Computed values

At the LAK on r2SCAN geometries level, an O atom (bonded to 1 In and 3 Zn; 3.08 Å from the defect) at an O vacancy holding one H (charge -1; as H on metal; the missing O was bonded to 3 In and 1 Zn; nearest metals In at 2.2 Å, In at 2.2 Å, Zn at 2.3 Å, In at 2.3 Å and In at 3.1 Å) in non-crystalline In-Zn oxide of metal composition In:Zn = 1:2 (remark: such values missed their lab check; a learned potential made the glass; it may ionize in a larger cell; metals trap two of the electrons, and in HSE06 such forms are almost never as stable as charge +1) shows a C_Q (e²qQ/h) of ¹⁷O of -2.25 MHz.
According to hybrid DFT (HSE06), an O vacancy with 2 N in place of 2 O beside it near the interface of amorphous Al2O3 on bixbyite In2O3(001) (0.0 Å into the bixbyite In2O3 from interface 1) (remark: one site in one model; involves a charge at which two N have bonded as N2 or its anion; includes a wider rearrangement of the stack; this method missed its lab check) has a thermodynamic charge transition level ε(+6/+4) above the valence-band maximum of bixbyite In2O3 of 1.18 eV.